Crystal & Symmetry & Case & Method & Remark & Result \\
\hline
hexagonal La2O3 & P-3m1 & vanadium (V, which isn't a vacancy) on La's site, net spin 0 μB at charge +2 and 1 μB at charge +1 & HISS + one-dimensional multiphonon theory with HSE06 coupling & from an extrapolated curve; other routes probably dominate; depends on where the coupling is taken; such values missed their lab check badly, and real capture can be far faster & direct multiphonon electron capture cross-section at room temperature, charge state +2 4.3e-20 cm² \\
β-Ga2O3 & C2/m & interstitial O, net spin 1 μB at charge +1 and 0 μB at charge 0 & HISS + one-dimensional multiphonon theory with HSE06 coupling & other routes probably dominate; depends on where the coupling is taken; such values missed their lab check badly, and real capture can be far faster & direct multiphonon electron capture cross-section at room temperature, charge state +1 1e-17 cm² \\
HfO$_2$ (hafnium oxide) & Pca2$_1$ & zirconium on the hafnium site (Zr$_\text{Hf}$), net spin 0 μB at charge 0 and 1 μB at charge -1 & HISS + one-dimensional multiphonon theory with HSE06 coupling & from an extrapolated curve; such values missed their lab check badly, and real capture can be far faster & direct multiphonon electron capture cross-section at room temperature, charge state 0 4.1e-15 cm² \\
CuAu-I ordered In$_{0.5}$Ga$_{0.5}$As & - & palladium on the gallium site (Pd$_\text{Ga}$), net spin 1 μB at charge 0 and 0 μB at charge -1 & HISS + one-dimensional multiphonon theory with HSE06 coupling & from an extrapolated curve; such values missed their lab check badly, and real capture can be far faster & hole-capture cross section of the -1 charge state at room temperature, direct multiphonon process 1.3e-14 cm² \\
monoclinic ZrO2 & P21/c & Ni on Zr's site, net spin 1 μB at charge -1 and 2 μB at charge -2 & r2SCAN + one-dimensional multiphonon theory with HSE06 coupling & other routes probably dominate; such values missed their lab check badly, and real capture can be far faster & direct multiphonon electron capture cross-section at room temperature, charge state -1 1.3e-24 cm² \\
wurtzite gallium nitride & - & oxygen-hydrogen pair (O$_\text{N}$–H$_\text{i}$), net spin 1 μB at charge +1 and 0 μB at charge 0, in a metastable form at charge 0 & HSE06 + one-dimensional multiphonon theory & one charge is never the lowest (negative U); the pair isn't bound at some charges; near or past the s-wave limit, so it only shows fast capture; such values missed their lab check badly, and real capture can be far faster & direct multiphonon electron capture cross-section at room temperature, charge state +1 1e-13 cm²; direct multiphonon electron capture cross-section at 450 K, charge state +1 1.4e-13 cm²; electron capture coefficient C$_n$ at room temperature by direct multiphonon capture, initial charge state +1 2.6e-06 cm³/s; activation energy of the electron capture cross-section near 300 K, charge state +1 0.02 eV \\
wurtzite AlN & P63mc & interstitial N, net spin 2 μB at charge +1 and 1 μB at charge 0 & r2SCAN + one-dimensional multiphonon theory with HSE06 coupling & from an extrapolated curve; other routes probably dominate; such values missed their lab check badly, and real capture can be far faster & direct multiphonon electron capture cross-section at room temperature, charge state +1 4.2e-22 cm² \\
α-quartz GeO2 & P3121 & B on Ge's site, net spin 2 μB at charge +1 and 1 μB at charge 0, in a metastable form at charge +1 & DD-r2SCAN + one-dimensional multiphonon theory with HSE06 coupling & the same atoms are lower as another defect; the carrier changes its orbital on the way; from an extrapolated curve; near or past the s-wave limit, so it only shows fast capture; such values missed their lab check badly, and real capture can be far faster & hole-capture cross section of the 0 charge state at room temperature, direct multiphonon process 2.1e-14 cm² \\
ZB gallium arsenide & - & nitrogen interstitial defect (N$_\text{i}$), net spin 0 μB at charge +1 and 1 μB at charge 0, in a metastable form at charge +1 & HSE06 + one-dimensional multiphonon theory & such values missed their lab check badly, and real capture can be far faster & hole-capture cross section of the 0 charge state at room temperature, direct multiphonon process 2.5e-15 cm²; hole-capture cross section of the 0 charge state at 150 K, direct multiphonon process 3e-15 cm²; hole-capture cross section of the 0 charge state at 450 K, direct multiphonon process 2.1e-15 cm²; hole capture coefficient C$_p$ at room temperature by direct multiphonon capture, initial charge state 0 3.9e-08 cm³/s; local Arrhenius activation energy of the cross-section for capturing a hole at charge 0, near 300 K -0.01 eV \\
antiferrodistortive strontium titanate & - & chromium on the titanium site (Cr$_\text{Ti}$), net spin 1 μB at charge +1 and 2 μB at charge 0 & r2SCAN + one-dimensional multiphonon theory with HSE06 coupling & the carrier changes its orbital on the way; depends on the cell's size; may include a distortion of the host itself; from an extrapolated curve; such values missed their lab check badly, and real capture can be far faster & hole-capture cross section of the 0 charge state at room temperature, direct multiphonon process 1.2e-14 cm² \\
rutile titanium dioxide & P4$_2$/mnm & nickel on the titanium site (Ni$_\text{Ti}$), net spin 1 μB at charge -1 and 2 μB at charge -2 & HSE06 + one-dimensional multiphonon theory & depends on the cell's size; the host also self-traps holes; other routes probably dominate; such values missed their lab check badly, and real capture can be far faster & hole-capture cross section of the -2 charge state at room temperature, direct multiphonon process 1.8e-18 cm²; hole-capture cross section of the -2 charge state at 150 K, direct multiphonon process 3.1e-18 cm²; hole-capture cross section of the -2 charge state at 450 K, direct multiphonon process 1.3e-18 cm²; hole capture coefficient C$_p$ at room temperature by direct multiphonon capture, initial charge state -2 1.3e-11 cm³/s; local Arrhenius activation energy of the cross-section for capturing a hole at charge -2, near 300 K -0.02 eV \\
wurtzite zinc oxide & - & copper-vacancy pair (Cu$_\text{Zn}$–V$_\text{Zn}$), net spin 2 μB at charge -1 and 1 μB at charge -2, in a metastable form at charge -1 & HSE06 + one-dimensional multiphonon theory & the carrier changes its orbital on the way; other routes probably dominate; such values missed their lab check badly, and real capture can be far faster & direct multiphonon electron capture cross-section at room temperature, charge state -1 8.5e-22 cm²; direct multiphonon electron capture cross-section at 150 K, charge state -1 5.5e-23 cm²; direct multiphonon electron capture cross-section at 450 K, charge state -1 4.4e-21 cm²; electron capture coefficient C$_n$ at room temperature by direct multiphonon capture, initial charge state -1 2e-14 cm³/s; activation energy of the electron capture cross-section near 300 K, charge state -1 0.11 eV \\
B1 magnesium oxide & - & hydrogen interstitial defect (H$_\text{i}$), net spin 1 μB at charge 0 and 0 μB at charge -1 & r2SCAN + one-dimensional multiphonon theory with HSE06 coupling & one charge is never the lowest (negative U); other routes probably dominate; such values missed their lab check badly, and real capture can be far faster & hole-capture cross section of the -1 charge state at room temperature, direct multiphonon process 2.7e-22 cm² \\
InGaZnO$_4$ (IGZO) & P2/m & aluminum-vacancy pair (Al$_\text{Ga}$–V$_\text{Ga}$), with its cations ordered, net spin 1 μB at charge 0 and 0 μB at charge -1 & DD-r2SCAN + one-dimensional multiphonon theory with HSE06 coupling & one charge is never the lowest (negative U); from an extrapolated curve; other routes probably dominate; such values missed their lab check badly, and real capture can be far faster & hole-capture cross section of the -1 charge state at room temperature, direct multiphonon process 4.6e-17 cm² \\
α-quartz silica & - & aluminum-vacancy pair (Al$_\text{Si}$–V$_\text{O}$), net spin 1 μB at charge 0 and 0 μB at charge -1 & HSE06 + one-dimensional multiphonon theory & one charge is never the lowest (negative U); other routes probably dominate; depends on where the coupling is taken; such values missed their lab check badly, and real capture can be far faster & hole-capture cross section of the -1 charge state at room temperature, direct multiphonon process 1.6e-18 cm²; hole-capture cross section of the -1 charge state at 150 K, direct multiphonon process 1.6e-18 cm²; hole-capture cross section of the -1 charge state at 450 K, direct multiphonon process 2.8e-18 cm²; hole capture coefficient C$_p$ at room temperature by direct multiphonon capture, initial charge state -1 9e-12 cm³/s; local Arrhenius activation energy of the cross-section for capturing a hole at charge -1, near 300 K 0.02 eV \\
sapphire (alumina) & - & carbon-vacancy pair (C$_\text{O}$–V$_\text{O}$), net spin 0 μB at charge +2 and 1 μB at charge +1, in a metastable form at charge +1 & r2SCAN + one-dimensional multiphonon theory with HSE06 coupling & it has rearranged away from the named sites; a lower electronic state was found; the carrier changes its orbital on the way; such values missed their lab check badly, and real capture can be far faster & hole-capture cross section of the +1 charge state at room temperature, direct multiphonon process 1.1e-19 cm² \\
HfZrO4 & Pc & Ta on Hf's site, net spin 1 μB at charge 0 and 2 μB at charge -1 & HISS + one-dimensional multiphonon theory with HSE06 coupling & such values missed their lab check badly, and real capture can be far faster & direct multiphonon electron capture cross-section at room temperature, charge state 0 4.5e-15 cm² \\
4H-SiC & P63mc & B on C's site next to a vacancy of C, on the quasi-cubic site of C and the quasi-cubic site of C, net spin 0 μB at charge +1 and 1 μB at charge 0 & r2SCAN + one-dimensional multiphonon theory with HSE06 coupling & such values missed their lab check badly, and real capture can be far faster & hole-capture cross section of the 0 charge state at room temperature, direct multiphonon process 2.1e-18 cm² \\
diamond cubic Si & Fd-3m & Ga on Si's site next to interstitial Fe, net spin 4 μB at charge +1 and 3 μB at charge 0 & DD-r2SCAN + one-dimensional multiphonon theory with HSE06 coupling & the carrier changes its orbital on the way; from an extrapolated curve; other routes probably dominate; such values missed their lab check badly, and real capture can be far faster & hole-capture cross section of the 0 charge state at room temperature, direct multiphonon process 4.1e-17 cm² \\
C-type yttrium oxide & - & bismuth on the yttrium site (Bi$_\text{Y}$), on the Y site with 6 O neighbours at a mean 2.28 Å, net spin 1 μB at charge -3 and 0 μB at charge -4 & HISS + one-dimensional multiphonon theory with HSE06 coupling & one charge is never the lowest (negative U); it has rearranged away from the named sites; the same atoms are lower as another defect; the repulsion is overstated; such values missed their lab check badly, and real capture can be far faster & direct multiphonon electron capture cross-section at room temperature, charge state -3 1.2e-23 cm² \\
beta-Si3N4 & P63/m & B on Si's site next to a vacancy of N, on the N site with 3 Si neighbours at a mean 1.73 Å, net spin 1 μB at charge +1 and 0 μB at charge 0 & HSE06 + one-dimensional multiphonon theory & one charge is never the lowest (negative U); from an extrapolated curve; such values missed their lab check badly, and real capture can be far faster & hole-capture cross section of the 0 charge state at room temperature, direct multiphonon process 4.2e-17 cm²; hole-capture cross section of the 0 charge state at 150 K, direct multiphonon process 3.1e-17 cm²; hole-capture cross section of the 0 charge state at 450 K, direct multiphonon process 5.4e-17 cm²; hole capture coefficient C$_p$ at room temperature by direct multiphonon capture, initial charge state 0 4.8e-10 cm³/s; local Arrhenius activation energy of the cross-section for capturing a hole at charge 0, near 300 K 0.02 eV \\
zincblende zinc sulfide & - & gold on the zinc site (Au$_\text{Zn}$), net spin 1 μB at charge 0 and 0 μB at charge -1 & HISS + one-dimensional multiphonon theory with HSE06 coupling & from an extrapolated curve; other routes probably dominate; such values missed their lab check badly, and real capture can be far faster & hole-capture cross section of the -1 charge state at room temperature, direct multiphonon process 7.3e-22 cm² \\
h-boron nitride & P6$_3$/mmc & aluminum on the boron site (Al$_\text{B}$), net spin 0 μB at charge 0 and 1 μB at charge -1 & HISS + one-dimensional multiphonon theory with HSE06 coupling & one charge is never the lowest (negative U); one vibration describes it poorly; from an extrapolated curve; such values missed their lab check badly, and real capture can be far faster & direct multiphonon electron capture cross-section at room temperature, charge state 0 6.3e-18 cm² \\
HfSiO$_4$ (hafnium silicate) & I4$_1$/amd & tin on the hafnium site (Sn$_\text{Hf}$), net spin 1 μB at charge -1 and 0 μB at charge -2 & HSE06 + one-dimensional multiphonon theory & one charge is never the lowest (negative U); the repulsion is overstated; such values missed their lab check badly, and real capture can be far faster & direct multiphonon electron capture cross-section at room temperature, charge state -1 2.6e-21 cm²; direct multiphonon electron capture cross-section at 150 K, charge state -1 8.5e-23 cm²; direct multiphonon electron capture cross-section at 450 K, charge state -1 1.8e-20 cm²; electron capture coefficient C$_n$ at room temperature by direct multiphonon capture, initial charge state -1 1.2e-14 cm³/s; activation energy of the electron capture cross-section near 300 K, charge state -1 0.13 eV \\